First-principles data

low-density amorphous InGaZnO4 (5.53 g/cm³), O atom (neighbours Ga at 1.87 Å (which has 4 O), Zn at 1.88 Å (4 O), Ga at 2.07 Å (5 O), Zn at 2.20 Å (4 O)), quenched, defect-free, sample ID 2, 1 eV broadening applied, energy calibrant: measured ZnO peak
functional: r2SCAN with a full core hole
remark: such values missed their lab check; a learned potential made the glass
E_onset (O K-edge, σ = 0.25 Mb): 532.41 eV
absorption-weighted mean photon energy ⟨E⟩ at the O K edge from 528 to 548 eV: 538.72 eV
O K-edge XAS peak position (1st of 2 peaks): 536.0 eV
O K-edge NEXAFS peak energy (2nd peak out of 2): 541.1 eV

amorphous indium gallium zinc oxide with an atomic ratio of In:Ga:Zn = 4:2:3, O atom (neighbours Zn at 1.93 Å (which has 4 O), Zn at 1.96 Å (5 O), In at 2.12 Å (5 O), Zn at 2.32 Å (5 O)), quenched, defect-free, sample ID 4, 1 eV broadening applied, energy calibrant: measured ZnO peak
functional: LAK with a full core hole on r2SCAN geometries
remark: such values missed their lab check; a learned potential made the glass
E_onset (O K-edge, σ = 0.25 Mb): 531.41 eV
absorption-weighted mean photon energy ⟨E⟩ at the O K edge from 528 to 548 eV: 538.36 eV
O K-edge XAS peak position (1st of 4 peaks): 534.2 eV
O K-edge NEXAFS peak energy (2nd peak out of 4): 536.2 eV
hν at O K-edge XAS peak 3 of 4: 539.2 eV
O K-edge NEXAFS peak position (4th of 4): 541.4 eV

amorphous indium gallium zinc oxide with an atomic ratio of In:Ga:Zn = 5:1:6, O atom (neighbours In at 2.05 Å (which has 5 O), In at 2.15 Å (5 O), In at 2.31 Å (6 O), In at 2.54 Å (6 O); 2.59 Å from the defect) at an O vacancy (charge +2; the missing O was bonded to 3 In and 1 Zn; nearest metals In at 2.4 Å, In at 2.5 Å, Zn at 2.7 Å, In at 2.9 Å and Zn at 3.1 Å), 1 eV smearing, energy calibration from the experimental ZnO peak position
functional: r2SCAN with half a core hole
remark: such values missed their lab check; a learned potential made the glass
E_onset (O K-edge, σ = 0.25 Mb): 530.46 eV
absorption-weighted mean photon energy ⟨E⟩ at the O K edge from 528 to 548 eV: 537.78 eV
O K-edge XAS peak position (1st of 3 peaks): 532.7 eV
O K-edge NEXAFS peak energy (2nd peak out of 3): 534.2 eV
hν at O K-edge XAS peak 3 of 3: 537.5 eV

amorphous indium gallium zinc oxide with an atomic ratio of In:Ga:Zn = 2:1:2, O atom (of a hydroxyl; neighbours Zn at 2.11 Å (which has 4 O), In at 2.28 Å (5 O), In at 2.48 Å (5 O); H at 0.982 Å; 0.98 Å from the defect) at interstitial H (charge +1; as a hydroxyl; nearest metals In at 2.5 Å, Zn at 2.7 Å, In at 2.8 Å, Ga at 2.9 Å and In at 3.1 Å), 1 eV smearing, energy calibration from the experimental ZnO peak position
functional: r2SCAN with half a core hole
remark: such values missed their lab check; a learned potential made the glass
E_onset (O K-edge, σ = 0.25 Mb): 532.52 eV
absorption-weighted mean photon energy ⟨E⟩ at the O K edge from 528 to 548 eV: 539.72 eV
O K-edge XAS peak position (1st of 5 peaks): 533.9 eV
O K-edge NEXAFS peak energy (2nd peak out of 5): 537.6 eV
hν at O K-edge XAS peak 3 of 5: 540.4 eV
O K-edge NEXAFS peak position (4th of 5): 544.1 eV

amorphous indium gallium zinc oxide with an atomic ratio of In:Ga:Zn = 4:1:1, O atom (neighbours Zn at 1.97 Å (which has 4 O), Zn at 2.06 Å (4 O), In at 2.13 Å (6 O), In at 2.14 Å (6 O)), quenched, defect-free, sample ID 3, 1 eV broadening applied, energy calibrant: measured ZnO peak
functional: r2SCAN with a full core hole
remark: such values missed their lab check; a learned potential made the glass
E_onset (O K-edge, σ = 0.25 Mb): 531.81 eV
absorption-weighted mean photon energy ⟨E⟩ at the O K edge from 528 to 548 eV: 538.59 eV
O K-edge XAS peak position (1st of 4 peaks): 533.8 eV
O K-edge NEXAFS peak energy (2nd peak out of 4): 536.9 eV
hν at O K-edge XAS peak 3 of 4: 539.2 eV
O K-edge NEXAFS peak position (4th of 4): 546.2 eV

amorphous indium gallium zinc oxide with an atomic ratio of In:Ga:Zn = 10:1:1, O atom (neighbours Ga at 1.88 Å (which has 4 O), In at 2.05 Å (5 O), Zn at 2.18 Å (5 O), In at 2.22 Å (6 O)), quenched, defect-free, sample ID 4, 1 eV broadening applied, energy calibrant: measured ZnO peak
functional: LAK with a full core hole on r2SCAN geometries
remark: such values missed their lab check; a learned potential made the glass
E_onset (O K-edge, σ = 0.25 Mb): 532.26 eV
absorption-weighted mean photon energy ⟨E⟩ at the O K edge from 528 to 548 eV: 538.62 eV
photon energy hν of the single maximum in the O K-edge photoabsorption cross-section: 535.5 eV

amorphous In-Ga-Zn oxide (In:Ga:Zn = 1:3:6), O atom (neighbours Ga at 1.87 Å (which has 4 O), Zn at 1.92 Å (3 O), Zn at 1.95 Å (4 O), Zn at 2.14 Å (4 O)), defect-free, quenched sample 2, 1 eV broadening, energy scale calibrated to ZnO's measured peak
functional: r2SCAN with a full core hole
remark: such values missed their lab check; a learned potential made the glass
E_onset (O K-edge, σ = 0.25 Mb): 532.82 eV
absorption-weighted mean photon energy ⟨E⟩ at the O K edge from 528 to 548 eV: 539.05 eV
O K-edge XAS peak position (1st of 3 peaks): 534.8 eV
O K-edge NEXAFS peak energy (2nd peak out of 3): 540.3 eV
hν at O K-edge XAS peak 3 of 3: 546.2 eV